Calculated properties

freestanding HfO2 membrane with (111) faces and 3 cation layers, derived from the polar oIII polymorph (Pca2_1), polar axis along c, in-plane lattice parameters relaxed, areas refer to the as-cut cell, clean surfaces / r2SCAN on r2SCAN+rVV10 geometries (remark: not checked against measurements; includes the effect of the field from its faces' net charge) / excess energy per surface area (mean of both faces, relative to the crystal): 1.370 J/m² / energy relative to the bulk monoclinic (P21/c) phase: 701.7 meV per cation
a free-standing (011) film of 8 cation layers cut from polar orthorhombic (Pca21) Hf0.5Zr0.5O2, polar axis c, Hf and Zr in alternate planes, with 5 H2O taken up on each face per 37 Å² cell / r2SCAN on r2SCAN+rVV10 geometries (remark: not checked against measurements; includes the effect of the field from its faces' net charge) / excess energy per surface area (mean of both faces, relative to the crystal and free H2O at 0 K): -0.606 J/m² / energy relative to the bulk monoclinic (P21/c) phase and free H2O at 0 K: -122.7 meV per cation
slab model of the orthorhombic Pbcn ZrO2 (010) surface (free-standing, 2 cation layers), bare slab, Miller indices for a 5.0 × 5.6 × 5.2 Å cell / r2SCAN on r2SCAN+rVV10 geometries (remark: not checked against measurements; the Pbcn crystal isn't quite a minimum; the film left that phase as it relaxed, and what it became depends on the search) / excess energy per surface area (mean of both faces, relative to the crystal): 1.234 J/m² / energy relative to the bulk monoclinic (P21/c) phase: 1129.6 meV per cation / magnitude of the difference between its faces' vacuum levels: 0.00 eV